cesium samarium cadmium selenide (CsSmCdSe3) (Cmcm); r²SCAN+rVV10; elastic tensor component C11: 62.8 GPa; elastic tensor component C12: 15.4 GPa; elastic tensor component C13: 13.4 GPa; elastic tensor component C22: 33.2 GPa; elastic tensor component C23: 10.2 GPa; elastic tensor component C33: 78.0 GPa
intermetallic TaMn2Al5 (I4/mmm); r²SCAN; elastic tensor component C11: 224 GPa; elastic tensor component C12: 70.1 GPa; elastic tensor component C13: 59.1 GPa; elastic tensor component C33: 182 GPa; elastic tensor component C44: 114 GPa; elastic tensor component C66: 120 GPa
Ca(VO)2(PO4)2·4H2O (P1); r²SCAN+U; elastic tensor component C11: 200 GPa; elastic tensor component C12: 33.8 GPa; elastic tensor component C13: 49.0 GPa; elastic tensor component C22: 209 GPa; elastic tensor component C23: 40.8 GPa; elastic tensor component C33: 110 GPa
intermetallic Sc2Ni2Zn3 (C2/m); r²SCAN; elastic tensor component C11: 155 GPa; elastic tensor component C12: 81.4 GPa; elastic tensor component C13: 73.6 GPa; elastic tensor component C22: 172 GPa; elastic tensor component C23: 99.5 GPa; elastic tensor component C33: 167 GPa
intermetallic SrAg2Zn (Pnma); r²SCAN (remark: elastically unstable); elastic tensor component C11: 75.4 GPa; elastic tensor component C12: 43.1 GPa; elastic tensor component C13: 40.4 GPa; elastic tensor component C22: 97.9 GPa; elastic tensor component C23: 40.4 GPa; elastic tensor component C33: 63.9 GPa
C22H10Br2F4 (P-1); r²SCAN+rVV10; elastic tensor component C44: 7.8 GPa; elastic tensor component C55: 4.0 GPa; elastic tensor component C66: 2.7 GPa; elastic tensor component C14: -2.1 GPa; elastic tensor component C15: -1.5 GPa; elastic tensor component C16: -0.3 GPa
GaAlP2 (P-4m2); r²SCAN; elastic tensor component C11: 172 GPa; elastic tensor component C12: 31.8 GPa; elastic tensor component C13: 63.9 GPa; elastic tensor component C33: 139 GPa; elastic tensor component C44: 69.3 GPa; elastic tensor component C66: 37.7 GPa
intermetallic ScZr4In (Cmmm); r²SCAN; elastic tensor component C11: 106 GPa; elastic tensor component C12: 66.2 GPa; elastic tensor component C13: 75.9 GPa; elastic tensor component C22: 102 GPa; elastic tensor component C23: 79.8 GPa; elastic tensor component C33: 98.0 GPa
Hf2N2S (Immm); r²SCAN; elastic tensor component C44: 27.5 GPa; elastic tensor component C55: 70.9 GPa; elastic tensor component C66: 130 GPa
intermetallic Mn2CoSn (Imm2); r²SCAN; elastic tensor component C44: 45.7 GPa; elastic tensor component C55: 74.2 GPa; elastic tensor component C66: 92.3 GPa
gadolinium nickel boride (Gd3Ni7B2) (P63/mmc); r²SCAN; elastic tensor component C11: 238 GPa; elastic tensor component C12: 94.9 GPa; elastic tensor component C13: 91.3 GPa; elastic tensor component C33: 255 GPa; elastic tensor component C44: 63.9 GPa
Sr8Mn2PtN8 (C2/m); r²SCAN; elastic tensor component C11: 100 GPa; elastic tensor component C12: 40.0 GPa; elastic tensor component C13: 45.8 GPa; elastic tensor component C22: 146 GPa; elastic tensor component C23: 39.5 GPa; elastic tensor component C33: 123 GPa